Calculated properties

- Ti2TaNbRu4 intermetallic (P4/mmm, no. 123): MACE-MPA-0 (machine-learned potential) shear modulus (VRH average) 53.50 GPa, modulus of elasticity (Hill average) 148.0 GPa, C11 285.1 GPa, C12 162.4 GPa, C13 181.3 GPa, C33 272.8 GPa
- RhPtZnGa intermetallic (Pmmm, no. 47): HSE06 (remark: without LO-TO splitting) highest phonon wavenumber at q = 0 (without LO–TO splitting) 229 cm-1
- AgAuCuSbTe4 (P222, no. 16), in the unit cell of AgAuCuVTe4: HSE06 density of states within about 0.2 eV of the Fermi energy 0.741 states/eV per atom
- 3R-S2Ta, -1% equibiaxial strain in (0001): r2SCAN+rVV10 calculated Eg 0.00 eV